## (Ga, W) co-doped rutile TiO2 with 2 Ga and 1 W on Ti sites in 16 formula units, lowest-energy configuration found, zero stress, Fmm2, ideal rutile axes a ≤ b, single domain at 0 K, clamped strain
r2SCAN+rVV10 with PBEsol's Born charges and ε∞ results
remark: this method missed its lab check; functionals disagree over twofold along one direction; the cell is polar, so this may be a frozen ferroelectric's response; undoped rutile TiO2 comes out much too soft
minimum eigenvalue of the total (electronic + ionic) dielectric tensor: 214
middle eigenvalue of the static dielectric tensor: 239
maximum principal static relative permittivity: 249

## Y/Cl co-substituted rutile TiO2 (1 Ti-site Y and 1 O-site Cl per 16 f.u.), most stable arrangement identified, unstressed, Cm (No. 8), ideal rutile frame with a ≤ b, mechanically clamped monodomain at 0 K
r2SCAN+rVV10 with PBEsol's Born charges and ε∞ results
remark: this method missed its lab check; the rutile cell can't hold a distortion that may lower it; a very soft mode makes the permittivity uncertain along one axis; the cell is polar, so this may be a frozen ferroelectric's response; undoped rutile TiO2 comes out much too soft
minimum eigenvalue of the total (electronic + ionic) dielectric tensor: 30.6
middle eigenvalue of the static dielectric tensor: 126
maximum principal static relative permittivity: 210

## perovskite-structured KNbO3, (111) film strained biaxially by 0%, Cm symmetry, apc ≤ bpc ≤ cpc, monodomain, 0 K, clamped lattice
r2SCAN+rVV10 with PBEsol's Born charges and ε∞ results
remark: this method missed its lab check; functionals give different space groups; the cell is polar, so this may be a frozen ferroelectric's response
minimum eigenvalue of the total (electronic + ionic) dielectric tensor: 27.8
middle eigenvalue of the static dielectric tensor: 46.0
maximum principal static relative permittivity: 55.4

## S-doped rutile TiO2 (1 S replacing O in 16 formula units), stress-free, space group Fmm2, the ideal rutile cell's axes a ≤ b, single domain at 0 K and fixed strain
DFT-PBEsol results
remark: the same calculation in r2SCAN+rVV10 missed its lab check; the rutile cell can't hold a distortion that may lower it; a very soft mode makes the permittivity uncertain along one axis; the cell is polar, so this may be a frozen ferroelectric's response; undoped rutile TiO2 comes out much too soft
minimum eigenvalue of the total (electronic + ionic) dielectric tensor: 40.0
middle eigenvalue of the static dielectric tensor: 520
maximum principal static relative permittivity: 690

## a (001) superlattice of perovskite SrZrO3 and BaZrO3, 1 and 1 cation planes in turn, stress-free, space group P21/m, pseudocubic axes a ≤ b, single domain at 0 K and fixed strain
r2SCAN+rVV10 with PBEsol's Born charges and ε∞ results
remark: not checked against measurements; its symmetry isn't settled
minimum eigenvalue of the total (electronic + ionic) dielectric tensor: 33.7
middle eigenvalue of the static dielectric tensor: 39.2
maximum principal static relative permittivity: 47.4

## Ruddlesden-Popper Sr5Ti4O13 with 2 Zr for Ti in 2 formula units, lowest arrangement found, stress-free, space group Cc, the ideal Ruddlesden-Popper cell's axes a ≤ b, single domain at 0 K and fixed strain
r2SCAN+rVV10 with PBEsol's Born charges and ε∞ results
remark: this method missed its lab check; the cell is polar, so this may be a frozen ferroelectric's response
minimum eigenvalue of the total (electronic + ionic) dielectric tensor: 34.5
middle eigenvalue of the static dielectric tensor: 173
maximum principal static relative permittivity: 232

## Ba5Zr4O13 member of the Ruddlesden-Popper homologous series, relaxed to zero stress, space group C2/c, axes of the undistorted Ruddlesden-Popper cell, a ≤ b, monodomain at 0 K, strain clamped
DFT-PBEsol results
remark: its symmetry isn't settled
minimum eigenvalue of the total (electronic + ionic) dielectric tensor: 33.3
middle eigenvalue of the static dielectric tensor: 49.2
maximum principal static relative permittivity: 59.1

## perovskite SrZrO3 with 2 Nb for Zr and 1 Sr vacancy in 8 formula units, lowest arrangement found, stress-free, space group P1, pseudocubic axes a ≤ b ≤ c, single domain at 0 K and fixed strain
DFT-PBEsol results
remark: the same calculation in r2SCAN+rVV10 missed its lab check; the cell is polar, so this may be a frozen ferroelectric's response
minimum eigenvalue of the total (electronic + ionic) dielectric tensor: 48.6
middle eigenvalue of the static dielectric tensor: 60.9
maximum principal static relative permittivity: 66.1

## (Ta, Li) co-doped rutile TiO2 with 3 Ta and 1 Li on Ti sites in 16 formula units, most stable arrangement identified, unstressed, Cm (No. 8), ideal rutile frame with a ≤ b, mechanically clamped monodomain at 0 K
r2SCAN+rVV10 with PBEsol's Born charges and ε∞ results
remark: this method missed its lab check; the rutile cell can't hold a distortion that may lower it; functionals disagree on how polar it is; the cell is polar, so this may be a frozen ferroelectric's response; undoped rutile TiO2 comes out much too soft
minimum eigenvalue of the total (electronic + ionic) dielectric tensor: 128
middle eigenvalue of the static dielectric tensor: 220
maximum principal static relative permittivity: 294